DFT results

Lu₁₁Y₁₂ZrO₄₈ [P1] by r2SCAN -> shear modulus G 64 GPa, Young's modulus E 171 GPa
MnAg₃F₇ [Cm] by r²SCAN+rVV10 -> shear modulus G 9 GPa, Young's modulus E 26 GPa
ZrTi2C2 [R-3m] by LDA -> shear modulus G 70 GPa, Young's modulus E 182 GPa
Zn₃CuRh₂ [Cmmm] by r2SCAN -> shear modulus G 72 GPa, Young's modulus E 191 GPa
Tl₄Pt₄Rb₃ [I4̄3m] by PBEsol -> shear modulus G 22 GPa, Young's modulus E 59 GPa
cesium dithionate [P6₃mc] by r2SCAN -> shear modulus G 8 GPa, Young's modulus E 21 GPa [measured: Cs2S2O6 (hexagonal): shear modulus 7.66 GPa (293 K, Hill average of single-crystal constants, optical)]
Zr31MoN32 [Pm-3m] by r2SCAN -> shear modulus G 158 GPa, Young's modulus E 396 GPa
tricalcium aluminate [R3] by r²SCAN+rVV10 -> shear modulus G 48 GPa, Young's modulus E 123 GPa [measured: Ca3Al2O6 (Pa-3): Young's modulus 145 GPa]
MgSb₄Se₇ [C2/m] by r²SCAN+rVV10 -> shear modulus G 19 GPa, Young's modulus E 47 GPa
Pt₂Mn [I4₁/amd] by r2SCAN -> shear modulus G 89 GPa, Young's modulus E 234 GPa
Co₄La₃B₄N₃ [I4/mmm] by r2SCAN -> shear modulus G 84 GPa, Young's modulus E 218 GPa
TlCuSO₅H [P2₁/m] by r²SCAN+U+rVV10 -> shear modulus G 15 GPa, Young's modulus E 40 GPa
Cd₂Sr [Imma] by r2SCAN -> shear modulus G 15 GPa, Young's modulus E 40 GPa
Ti₅Si₃C [P6₃/mcm] by r2SCAN -> shear modulus G 120 GPa, Young's modulus E 288 GPa
Ti4Zn2O [C2/m] by r2SCAN -> shear modulus G 81 GPa, Young's modulus E 203 GPa
PaP [Fm3̄m] by r2SCAN -> shear modulus G 67 GPa, Young's modulus E 173 GPa
Ba2Cu2Cd2S5 [C2/m] by r²SCAN+rVV10 -> shear modulus G 25 GPa, Young's modulus E 65 GPa
SrZrP₂O₈ [P1̄] by r²SCAN+rVV10 -> shear modulus G 49 GPa, Young's modulus E 121 GPa
lithium pyrophosphate [P1̄] by r2SCAN -> shear modulus G 32 GPa, Young's modulus E 82 GPa
FeLaSrO₄ [P4/nmm] by r²SCAN+U -> shear modulus G 72 GPa, Young's modulus E 185 GPa
NbP [P-6m2] by r2SCAN -> shear modulus G 119 GPa, Young's modulus E 296 GPa
GaZnBa [Imm2] by r²SCAN+rVV10 -> shear modulus G 17 GPa, Young's modulus E 44 GPa
Zr₂Te [C2/m] by r2SCAN -> shear modulus G 39 GPa, Young's modulus E 98 GPa
Cu₃Sr₆N₅ [P4₂mc] by r2SCAN -> shear modulus G 30 GPa, Young's modulus E 79 GPa